Calculated properties

formula, space group, system, functional, mean atomic volume [Å³ per atom]
CdZn2Te3, Cc, -, r²SCAN+rVV10, 30.1
ZnSn(Sb1−xAsx)2 (x = 0.75), I-42d, random substitutional alloy, r²SCAN+rVV10, 26.4
Ba4Nb1.5Ta0.5O9, P63/m, random substitutional alloy, DFT-r2SCAN, 17.7
Sc4In2O9, P-3c1, -, DFT-r2SCAN, 12.1